First-principles data

Q: What does transition-state theory on r²SCAN+rVV10 give for the Ru adatom on pseudomorphic 2 ML Ag/W(110) (remark: not checked against measurements; a lower route may have been missed; the adatom is partly embedded, or the surface buckles under it; probably depends on the cell's size; the added element's arrangement is assumed; the prefactor is assumed, and may be tenfold off)?
A: The surface exchange rate per path for the adatom at 25 °C is 0.071 s⁻¹, the surface exchange rate per path for the adatom at 100 °C is 38 s⁻¹, the surface exchange rate per path for the adatom at 250 °C is 50000 s⁻¹ and the surface exchange rate per path for the adatom at 400 °C is 2.7e+06 s⁻¹.

Q: What does transition-state theory on PBEsol give for a single Ru adatom on the Ta(110) surface whose outermost layer is one-quarter Ni (remark: not checked against measurements; the added element's arrangement is assumed; the prefactor is assumed, and may be tenfold off; only a scale, as the barrier is under 3 kT)?
A: The surface exchange rate per path for the adatom at 400 °C is 1.7e+11 s⁻¹.

Task: estimate the transition-state theory on RPBE with r²SCAN+rVV10's prefactor result for a single molybdenum adatom on molybdenum (110) with silicon on a quarter of the top-layer lattice sites (remark: not checked against measurements; the added element's arrangement is assumed; the prefactor is assumed, and may be tenfold off).
Answer: surface exchange rate per path for the adatom at 25 °C 0.59 s⁻¹, surface exchange rate per path for the adatom at 100 °C 220 s⁻¹, surface exchange rate per path for the adatom at 250 °C 190000 s⁻¹ and surface exchange rate per path for the adatom at 400 °C 8e+06 s⁻¹

Q: What does transition-state theory on PBEsol with r²SCAN+rVV10's prefactor give for a single copper adatom on copper (100) with iridium on a quarter of the top-layer lattice sites (remark: not checked against measurements; the adatom is partly embedded, or the surface buckles under it; probably depends on the cell's size; the added element's arrangement is assumed; the prefactor is assumed, and may be tenfold off)?
A: The surface exchange rate per path for the adatom at 25 °C is 0.60 s⁻¹, the surface exchange rate per path for the adatom at 100 °C is 220 s⁻¹, the surface exchange rate per path for the adatom at 250 °C is 190000 s⁻¹ and the surface exchange rate per path for the adatom at 400 °C is 8.1e+06 s⁻¹.

Task: estimate the transition-state theory on RPBE with PBEsol's prefactor result for an Pt self-adatom on Pt(110) (remark: the same calculation in r2SCAN+rVV10 missed its lab check on barriers; the prefactor is assumed, and may be tenfold off).
Answer: surface exchange rate per path for the adatom at 25 °C 0.58 s⁻¹, surface exchange rate per path for the adatom at 100 °C 190 s⁻¹, surface exchange rate per path for the adatom at 250 °C 150000 s⁻¹ and surface exchange rate per path for the adatom at 400 °C 5.8e+06 s⁻¹

Task: estimate the transition-state theory on r²SCAN+rVV10 with PBEsol's prefactor result for a molybdenum adatom on ruthenium (10-10) (remark: this method missed its lab check on barriers; the slab's magnetism may be an artefact; the prefactor is assumed, and may be tenfold off).
Answer: surface exchange rate per path for the adatom at 25 °C 8.2e-16 s⁻¹, surface exchange rate per path for the adatom at 100 °C 2.9e-10 s⁻¹, surface exchange rate per path for the adatom at 250 °C 0.00064 s⁻¹ and surface exchange rate per path for the adatom at 400 °C 2.1 s⁻¹

Task: estimate the transition-state theory on r²SCAN+rVV10 with RPBE's prefactor result for a single Co adatom on Co(0001) with Ta in a quarter of its top layer (remark: not checked against measurements; the added element's arrangement is assumed; the prefactor is assumed, and may be tenfold off).
Answer: surface exchange rate per path for the adatom at 25 °C 4.5e-07 s⁻¹, surface exchange rate per path for the adatom at 100 °C 0.0028 s⁻¹, surface exchange rate per path for the adatom at 250 °C 61 s⁻¹ and surface exchange rate per path for the adatom at 400 °C 15000 s⁻¹

Task: estimate the transition-state theory on r²SCAN+rVV10 result for a copper adatom on aluminum (111) (remark: this method missed its lab check on barriers; the prefactor is assumed, and may be tenfold off).
Answer: surface exchange rate per path for the adatom at 25 °C 1100 s⁻¹, surface exchange rate per path for the adatom at 100 °C 81000 s⁻¹, surface exchange rate per path for the adatom at 250 °C 1.1e+07 s⁻¹ and surface exchange rate per path for the adatom at 400 °C 1.8e+08 s⁻¹